Simulation summary

| formula | space group | theory | result | experiment |
|---|---|---|---|---|
| NiCrOF5 | No. 1 | r2SCAN+U | ρ 4.00 g cm⁻³ | - |
| K4Re2OCl10 | No. 139 | r2SCAN | ρ 3.36 g cm⁻³; signed distance to the hull of all other phases (positive above) 11 meV/atom; energy of cohesion 3.67 eV per atom | - |
| Hf2MnFe4Ir | Fd-3m | r2SCAN | ρ 11.81 g cm⁻³; signed distance to the hull of all other phases (positive above) 203 meV/atom; energy of cohesion 5.38 eV per atom; density of states at the Fermi energy 0.99 per eV per atom | - |
| rocksalt lutetium nitride | - | PBE | ρ 11.63 g cm⁻³; signed distance to the hull of all other phases (positive above) -1335 meV/atom; energy of cohesion 6.48 eV per atom; density of states at the Fermi energy 0.02 per eV per atom | density 11.6 g/cm³ (cubic, 298 K) |
| Li2AgAsSe4 | No. 31 | r2SCAN | ρ 4.36 g cm⁻³; signed distance to the hull of all other phases (positive above) 16 meV/atom; energy of cohesion 2.98 eV per atom | - |
| zavaritskite (bismuth oxyfluoride) | - | r2SCAN | ρ 9.30 g cm⁻³; signed distance to the hull of all other phases (positive above) -24 meV/atom | density 9.1 g/cm³ (E0_1 type) |
| rubidium tetrafluoroaluminate (RbAlF4) | No. 123 | r2SCAN | ρ 3.64 g cm⁻³; energy of cohesion 4.88 eV per atom | - |
| Li2BeB | No. 216 | PBE | ρ 1.62 g cm⁻³; signed distance to the hull of all other phases (positive above) 294 meV/atom; energy of cohesion 3.10 eV per atom; density of states at the Fermi energy 0.24 per eV per atom | - |
| ZrNb3 | Cmme | r2SCAN | ρ 8.00 g cm⁻³; signed distance to the hull of all other phases (positive above) 54 meV/atom; energy of cohesion 6.19 eV per atom; density of states at the Fermi energy 1.33 per eV per atom | - |
| lanthanum copper oxyselenide (LaCuOSe) | No. 129 | r2SCAN+rVV10 | ρ 6.92 g cm⁻³; signed distance to the hull of all other phases (positive above) -48 meV/atom; energy of cohesion 5.73 eV per atom | - |
| boron phosphate (BPO4) | No. 20 | r2SCAN | ρ 2.86 g cm⁻³; signed distance to the hull of all other phases (positive above) 16 meV/atom; energy of cohesion 5.95 eV per atom | BPO4 (high-cristobalite type, I-4): density 2.76 g/cm³ (flotation) |
| CdFeF5 | No. 15 | r2SCAN | ρ 4.43 g cm⁻³; signed distance to the hull of all other phases (positive above) 34 meV/atom; energy of cohesion 3.98 eV per atom | - |
| IrGa3 | Pm-3n | PBE | ρ 10.93 g cm⁻³; energy of cohesion 4.06 eV per atom; density of states at the Fermi energy 0.33 per eV per atom | - |
| Ti3InN | No. 63 | r2SCAN | ρ 6.04 g cm⁻³; energy of cohesion 5.25 eV per atom; density of states at the Fermi energy 0.66 per eV per atom | Ti3InN (cubic, Pm-3m): density 6.15 g/cm³ (X-ray density) |
| Zr2Co2BiSb | No. 115 | r2SCAN+rVV10 | ρ 9.21 g cm⁻³; signed distance to the hull of all other phases (positive above) 3 meV/atom; energy of cohesion 5.15 eV per atom | - |
| Ca2Rh5B4 | No. 69 | PBE | ρ 6.96 g cm⁻³; signed distance to the hull of all other phases (positive above) 3 meV/atom; energy of cohesion 5.84 eV per atom; density of states at the Fermi energy 0.40 per eV per atom | - |
| K4WMoTc2O12 | I41/amd | r2SCAN+rVV10 | ρ 5.73 g cm⁻³; signed distance to the hull of all other phases (positive above) 0 meV/atom; energy of cohesion 5.44 eV per atom | - |
| TlAgSnTe4 | No. 82 | r2SCAN+rVV10 | ρ 6.50 g cm⁻³; signed distance to the hull of all other phases (positive above) 53 meV/atom; energy of cohesion 2.87 eV per atom | - |
| NaMoTe2 | No. 166 | r2SCAN | ρ 5.68 g cm⁻³; energy of cohesion 3.29 eV per atom | - |
| LiMnF4 | No. 146 | r2SCAN+U | ρ 2.45 g cm⁻³; signed distance to the hull of all other phases (positive above) 229 meV/atom | - |
| LiCu2Ga | No. 194 | r2SCAN | ρ 6.16 g cm⁻³; signed distance to the hull of all other phases (positive above) 88 meV/atom; energy of cohesion 3.16 eV per atom; density of states at the Fermi energy 0.36 per eV per atom | - |
| CsTc2Br9 | P-6m2 | r2SCAN+rVV10 | ρ 4.04 g cm⁻³; energy of cohesion 3.09 eV per atom | - |
| KLuTi2O6 | No. 26 | r2SCAN+U | ρ 5.90 g cm⁻³; signed distance to the hull of all other phases (positive above) 22 meV/atom | - |
| NaLi3CrO5 | No. 2 | r2SCAN | ρ 3.11 g cm⁻³; signed distance to the hull of all other phases (positive above) 77 meV/atom; energy of cohesion 4.34 eV per atom | - |